Calculated properties

Calculations on Nb3Te4 [P63/m, No. 176] with DFT (PBE) yield an E_form of -0.45 eV/atom.
With DFT (PBE), we obtain for ordered Zn0.4Cd0.6S0.2Se0.4Te0.4 [Cm, No. 8] an E_form of -0.55 eV/atom.
Calculations on a Sn substitutional on Bi in Laves phase Bi2Cs (substituted fraction x = 1/16) with DFT (PBE) (remark: doubtful) yield an electronic density of states near the Fermi level (within about 0.4 eV) of 0.387 states/eV per atom.
Calculations on a sheet of Ga3SSeTe with rSCAN yield an E_vac − E_CBM of 3.94 eV.
Calculations on MgO5SiSn [Amm2, No. 38] with HSE06@PBE yield a calculated band gap Eg of 4.18 eV.
Calculations on a neutral Mn vacancy in MnRu3 [P63/mmc, No. 194] (supercell size: 24 atoms) with DFT (PBEsol) yield an electronic density of states near the Fermi level (within about 0.4 eV) of 1.003 states/eV per atom and a spin polarization near the Fermi level of -2.34 %.
With MACE-MPA-0 (machine-learned potential), we obtain for a neutral Nb vacancy (site 1 of 2) in C4HfNb3 [R-3m, No. 166] (32-atom supercell, referenced to the pure elements) an energy of formation of 5.63 eV.
Calculations on the (11-20) surface of TaSiC2 [R3m] (9.6 Å film) with r2SCAN meta-GGA yield a surface energy γ of 1.93 J m-2.